formula  space group  system  functional  remark  result
ruthenium interstitial in amorphous Ti42C17N41  -  relaxation started from the biggest holes in the network, averaged over sites  RPBE on r²SCAN geometries  the same calculation in r2SCAN missed its lab check; a learned potential made the glass; single hops understate the barrier to diffusion  smallest single-jump activation barrier 1.37 eV; solution energy at the saddle point of the lowest-barrier hop, relative to bulk Ru 2.27 eV
(111) face of TiN with a full O adlayer, one-third H-capped, occupying the positions of the missing next N layer  -  surface O atom (bonded to 3 Ti; accepting an H bond from N; 0.1 Å below the adsorbate-free surface's top heavy atom) beside reacted SiMe2(NMe2)2 (turned into C6H19N2Si (with H from the slab, with no bond to the surface)), adsorption density 1.08 nm⁻²  PBEsol ΔSCF on r²SCAN+rVV10 geometries  its lab check passed, but had no case like this; an idealized termination; other products may be lower; the hole is probably overscreened in this small cell  Fermi-referenced O 1s XPS binding energy calibrated to a single measured peak 530.52 eV
monoclinic HfO2  P21/c  interstitial boron atom (B_i), spin-polarized, total moment 1 μB at charge state +2 and 0 μB at charge state +1, not the lowest-energy structure but a metastable one at charge state +1  DFT (r2SCAN)  one charge is never the lowest (negative U); the host also self-traps holes; such energies were too low in their lab check  vertical emission energy for recombination of a valence band hole with the defect in charge state +1 1.47 eV; vertical photoionisation energy for hole release from charge state +2 4.23 eV
amorphous InGaZnO4 of low density (4.75 g/cm³)  -  O atom (of those within 4 Å) whose 1s level changes most at an O vacancy (charge +2)  DFT (r2SCAN)  such values missed their lab check; a learned potential made the glass; some sites aren't minima in HSE06; some sites include a lasting rearrangement of the glass  mean absolute nuclear quadrupole coupling constant C_Q of oxygen-17 across the 3 sites bonded to 3 indium and 1 zinc neighbours 3.61 MHz; mean absolute nuclear quadrupole coupling constant C_Q of oxygen-17 across the 4 sites bonded to 1 indium and 2 gallium neighbours 5.82 MHz; size of the quadrupole coupling C_Q of ¹⁷O (mean over the 5 sites where it's bonded to 1 In, 1 Ga and 1 Zn) 5.35 MHz
alpha-As2Se3  -  boron replacing arsenic (B_As), 4e site, 3-fold Se coordination, ⟨d⟩ = 2.42 Å  hybrid DFT (HSE06)  a further charge may be stable; a charge may not be stable; a lower state may be missing  lowest stable net charge -2 e
cubic Ge  Fd-3m  substitutional P solute on the Ge site at a coherent (111) twin boundary, charge state +1  r²SCAN (VASP)  not checked against measurements  ΔE_seg (site adjacent to the fault plane, nearest position, negative = segregation favored) -0.018 eV; E_seg at the most stable site near the fault, negative for binding -0.022 eV
gas-phase dissociation SiH(NHtBu)⁻ → SiH + NHtBu⁻  -  -  ωB97M-V//ωB97X-D3(BJ)  not checked against measurements; more diffuse functions might bind the anion more; the ion is at best metastable  dissociation energy D_0 3.55 eV
neutral Mo atom interacting with a neutral Lu atom in vacuum  -  lowest-lying state found, measured from the free-atom dissociation limit  scalar-relativistic CCSD(T)  not checked against measurements  interatomic potential at 0.9 Å 347.0 eV; interatomic potential at 1 Å 208.0 eV; interatomic potential at 1.1 Å 126.6 eV; interatomic potential at 1.2 Å 77.96 eV; interatomic potential at 1.3 Å 48.20 eV; interatomic potential at 1.4 Å 29.22 eV
gas-phase dissociation SiH3Ph → SiH3 + Ph  -  -  ωB97M-V//ωB97X-D3(BJ)  not checked against measurements  bond dissociation energy (BDE) at 0 K 4.20 eV
F-covered Mo(110) (3.6 F atoms per nm² on the terrace)  -  etch step *MoF4 + *F → MoF5(g) (the Mo is an adatom, and takes F from the terrace), simulation cell with a 1.12 nm² cross-section parallel to the surface  transition-state theory on rev-vdW-DF2//r²SCAN+rVV10  not checked against measurements; a higher saddle may lie on the way; its electronic state is in doubt; the products lie above the transition state  lg(k/s⁻¹) for passage over the barrier at 25 °C -2.9; lg(k/s⁻¹) for passage over the barrier at 250 °C 3.7; lg(k/s⁻¹) for passage over the barrier at 600 °C 7.2
gas-phase fragmentation reaction [Mo(C2H4)(CO)5]⁺ → [C2H4]⁺ + Mo(CO)5  -  -  ωB97M-V//ωB97X-D3(BJ)  not checked against measurements; far from the other functionals  dissociation energy D_0 3.96 eV
N on O's site in amorphous In-Ga-Zn oxide (In:Ga:Zn = 2:1:3)  -  at an O site originally bonded to Zn at 1.88 Å, Zn at 1.92 Å, In at 2.04 Å  HSE06 (relaxed in HSE06)  a learned potential made the glass; not checked against measurements, and a related check on crystals missed; the RPA puts such levels lower in energy; one site in one model; includes a lasting rearrangement of the glass  E_CBM - E(+1/-1) 0.02 eV
anatase TiO2/SiO2 (001) superlattice  -  period of 1 + 1 cation planes, relaxed to zero stress, I-4m2 symmetry, axes a ≤ b referred to the ideal anatase cell  DFT (PBEsol)  the same calculation in PBEsol on the r2SCAN+rVV10 structure missed its lab check  ε_∞ along a 4.91; b-axis optical permittivity 4.91; high-frequency relative permittivity parallel to the c axis 5.20
reaction CH2CHCHCH2* + O* → CH2CHCHCH* + OH* on the Rh(111) surface  -  -  RPBE//rev-vdW-DF2  -  activation energy relative to the separately adsorbed reactants 1.60 eV
hexafluoroacetylacetone (enol) adsorbed on β-Si3N4(0001) with 6.0 NH2 and 6.0 NH per nm²  -  adsorbed without dissociation, 0.67/nm²  r²SCAN+rVV10  at best metastable, as a reacted form is lower in r2SCAN+rVV10  length of the shortest adsorbate-to-surface C-N bond 1.55 angstrom; minimum H-bond length, surface N-H···O (H···acceptor distance) 1.91 angstrom; largest Δr(C–C) upon adsorption 0.122 angstrom; largest C-O bond length change, adsorbed minus free molecule 0.060 angstrom; largest O-H bond length change, adsorbed minus free molecule 0.030 angstrom
interstitial C at the coincidence interface of C54 TiSi2(001) with Ru(0001)  -  one solute atom per 0.79 nm², matched at 1:3 surface cells, rotated by 29.9°, Ru strained by 2% and 1.4%, with a the shortest axis and c the longest  DFT (r2SCAN)  this method missed its lab check; an idealized interface, with no sites tried inside the Ru; the conductor would break within itself first  solute-induced change in the work of separation per solute atom in the Rice-Wang model, solute on the TiSi2 side after fracture (negative = embrittling) -1.60 eV; change in Griffith work of interfacial separation due to the solute, per unit area, solute on the TiSi2 free surface after cleavage -0.33 J m⁻²